Simulation summary

Crystal	Space group	Case	Theory	Remark	Result
amorphous InGaZnO4 with a low mass density of 5.53 g cm⁻³	-	O atom (bonded to 1 In, 1 Ga and 1 Zn; 2.76 Å from the defect) at an O vacancy holding two H (charge 0; as two H on metals; the missing O was bonded to 1 Ga and 2 Zn; nearest metals Zn at 1.7 Å, Ga at 2.2 Å, Zn at 2.6 Å, Zn at 3.3 Å and Ga at 3.7 Å)	LAK on r²SCAN geometries	such values missed their lab check; a learned potential made the glass; includes a lasting rearrangement of the glass	electric quadrupole coupling constant C_Q of the O-17 nucleus 4.98 MHz
short-circuited TiN(111)/Hf0.5Zr0.5O2(001)/TiN(111) capacitor with a polar Pca2_1 film and Ti-terminated electrodes	-	8 cation layers thick, ordered alloy, rock-salt TiN strained to match the film, abrupt interfaces, single domain, polarization referenced to cubic fluorite, 1/2 extra O per outermost cation at the top interface, polarization pointing away from that interface	PBEsol on r²SCAN+rVV10 geometries	not checked against measurements; the film became distorted at an interface; the reference film became distorted at an interface; includes any change in the interface's reconstruction	oxidation energy of the stoichiometric interface (relative to O2 at 0 K, uncorrected) -5.35 eV per O added
C	Fd-3m, cubic	NV center, charge -1, spin 1, about C3v symmetry, nucleus: C with 4 C at 1.54 to 1.56 Å, 2.45 Å from the atom with the most spin, mean of 6 alike	HSE	-	smallest-magnitude principal value of the ¹³C hyperfine tensor 12.7 MHz; intermediate-magnitude principal value of the ¹³C hyperfine tensor 12.8 MHz; largest-magnitude principal component of the carbon-13 HFC tensor 18.5 MHz; core polarisation term of the ¹³C isotropic HFCC -1.71 MHz
amorphous In-Ga-Zn-O (In:Ga:Zn = 2:1:3)	-	O atom (bonded to 2 In, 1 Ga and 1 Zn; 3.38 Å from the defect) at an O vacancy (charge 0; the missing O was bonded to 2 In and 1 Zn; nearest metals Zn at 1.7 Å, In at 1.9 Å, In at 2.1 Å, In at 3.3 Å and Zn at 3.5 Å)	HSE06 on r²SCAN geometries	such values missed their lab check; a learned potential made the glass; it may ionize in a larger cell	electric quadrupole coupling constant C_Q of the O-17 nucleus 3.89 MHz
a 4-layer stack of MoSe2 in AbA BcB CaC AbA stacking	-	sites lettered from the bottom, anions in capitals, in an applied vertical field D/ε0, positive upward, atoms held fixed	rev-vdW-DF2	not checked against measurements	frozen-ion polarizability normal to the layers per area divided by the vacuum permittivity ε_0 (slope of potential jump vs. field) 22.82 Å
Co(0001) (clean surface)	-	C atom (in CH3; bonded to 3 H, and to 3 Co of the surface; one of 2 alike) of reacted InMe3 (split into CH3In (on Co) and 2 × CH3 (on Co)), θ = 1.19 nm⁻²	RPBE ΔSCF on r²SCAN+rVV10 geometries	not checked against measurements; other products may be lower	C 1s CLS (ref.: C bonded to 3 H and In in InMe3 gas, WF of adsorbate-free surface added) -0.58 eV
V_Se in free-standing phosphorene-like (puckered) monolayer SnSe	-	-	HSE	such values missed their lab check	(1+/0) level relative to the valence band maximum 0.49 eV; (1+/0) level's depth below the conduction band minimum 1.11 eV; absolute (+1/0) transition level (vacuum level = 0) -4.29 eV
dissociation of CH2N4 into H⁺ and CHN4⁻ in aqueous solution	-	ligand, in any protonation state: tetrazolate	PBE0-D3(BJ)/SMD//B3LYP-D4 with 12 explicit outer waters	the method's mean absolute error on like measurements is 1.6 log units	pK_a at 25 °C 3.9